* SiGe₃N₄O₂ (P1, No. 1): DFT-PBEsol (remark: doubtful: two programs disagree under PBEsol) formation energy -0.9 eV per atom
* NiAs-type TiS: RPA@PBEsol (remark: doubtful: it includes the strain energy of another functional's geometry) formation energy -1.6 eV per atom; vs experiment: formation enthalpy = -65 kcal/mol, or -1.41 eV/atom (298 K)
* BeCd₃S₄ (I4̄2m, No. 121): DFT-r2SCAN formation energy -0.9 eV per atom
* HfFeRhTl (F4̄3m, No. 216): MACE-MPA-0 (machine-learned potential) formation energy -0.2 eV per atom